Crystal & System & Theory & Remark & C_Q(¹⁷O) [MHz] & Asymmetry parameter η of the electric field gradient tensor \\
\hline
reduced-density amorphous InGaZnO4 (ρ = 5.53 g cm⁻³) & O atom (bonded to 3 Ga; 2.66 Å from the defect) at an O vacancy holding one H (charge +1; as H on metal; the missing O was bonded to 1 Ga and 3 Zn; nearest metals Ga at 1.9 Å, Zn at 2.1 Å, Zn at 2.7 Å, Zn at 3.3 Å and Zn at 3.4 Å) & r²SCAN & such values missed their lab check; a learned potential made the glass & 4.86 & 0.73 \\